First-principles data

Calculations on 3R-TaSe2 in R3m, rhombohedral with r²SCAN+rVV10 yield a shortest Ta–Se distance of 2.60 Å.